Simulation summary

| Crystal | System | Method | Remark | Result |
|---|---|---|---|---|
| the reaction CH3CCH* → CH2CCH* + H* on Al/Cu-terminated θ-CuAl2(101) | - | rev-vdW-DF2 | this method missed its lab check | forward barrier Ea,fwd, referenced to the adsorbed reactant 1.55 eV; transition-state level on the energy profile, with the gas-phase reactant as zero -0.38 eV |
| the reaction C2H5* → C2H4* + H* on Al/Ru-terminated RuAl(110) | - | rev-vdW-DF2 | this method missed its lab check | forward barrier Ea,fwd, referenced to the adsorbed reactant 0.10 eV |
| the reaction SiH(CH3)3* → Si(CH3)3* + H* on Ru(0001) precovered with 11.8 F per nm² | 1.02 nm² cell | optB88-vdW//rev-vdW-DF2 | the same calculation in rev-vdW-DF2 missed its lab check on clean surfaces' barriers; the barrier may be too high, as the path starts above the reactants' lowest state | forward barrier Ea,fwd, referenced to the adsorbed reactant 1.16 eV |
| F loss from MoF3* to give MoF2* and F* on the Si-terminated (10-11) facet of hexagonal-phase MoSi2 | - | rev-vdW-DF2 | this method missed its lab check; the surface itself rearranges; a bond is so stretched that an adsorbate may be little more than its pieces; the saddle has no imaginary mode on a rigid slab; the path may not begin at the reactant's pose | forward barrier Ea,fwd, referenced to the adsorbed reactant 0.17 eV |
| the reaction Al(CH3)3* → Al(CH3)2* + CH3* on Mo(110) precovered with 5.3 Cl per nm² | 1.12 nm² cell | RPBE//rev-vdW-DF2 | an adsorbed state may be short-lived; the layer rearranges into a higher form than its reference, and a lower one may exist; the reactant is unbound in this method, so this means little | forward barrier Ea,fwd, referenced to the adsorbed reactant 0.02 eV |
| reaction Ir(acac)3* → Ir(acac)2* + acac* on Ir(111) precovered with 3.7 CH3 per nm² | 1.61 nm² cell, acac: acetylacetonate | RPBE//rev-vdW-DF2 | DFT didn't follow the whole path; the reactant is unbound in this method, so this means little | forward barrier Ea,fwd, referenced to the adsorbed reactant 1.76 eV |
| elementary step CHCHCCCHCHCC* + * → CCHCCCHCHCC* + H* on Rh(100) | - | optB88-vdW//rev-vdW-DF2 | the same calculation in rev-vdW-DF2 missed its lab check | forward barrier Ea,fwd, referenced to the adsorbed reactant 0.78 eV |
| SiH4* → SiH3* + H* on Si-terminated tetragonal WSi2(112) with 7.2 preadsorbed Si atoms/nm² | 1.24 nm² cell | optB88-vdW//rev-vdW-DF2 | the same calculation in rev-vdW-DF2 missed its lab check on clean surfaces' barriers | forward barrier Ea,fwd, referenced to the adsorbed reactant 0.78 eV; transition-state level on the energy profile, with the gas-phase reactant as zero 0.44 eV; ETS(covered) − ETS(clean), both relative to the gas phase 0.17 eV |
| elementary step SiH3CH3* → SiH2CH3* + H* on the Si-terminated (111) surface of CoSi2 at a preadsorbed Si coverage of 16.1 nm⁻² | 1.12 nm² cell | RPBE//rev-vdW-DF2 | the reactant is unbound in this method, so this means little | forward barrier Ea,fwd, referenced to the adsorbed reactant 0.75 eV |
| AlClI2_ads → AlClI_ads + I_ads on aluminum-terminated Ni2Al3(10-11) | - | rev-vdW-DF2 | this method missed its lab check | forward barrier Ea,fwd, referenced to the adsorbed reactant 0.25 eV; transition-state level on the energy profile, with the gas-phase reactant as zero -2.60 eV |
| reaction Zr(CH3)2Cp2* → Zr(cyclo[CCHCHCHCH])(CH3)2(Cp)* + H* on Al-terminated D023-ZrAl3(110) | - | r2SCAN+rVV10//rev-vdW-DF2 | the same calculation in rev-vdW-DF2 missed its lab check | forward barrier Ea,fwd, referenced to the adsorbed reactant 0.85 eV; transition-state level on the energy profile, with the gas-phase reactant as zero 0.00 eV |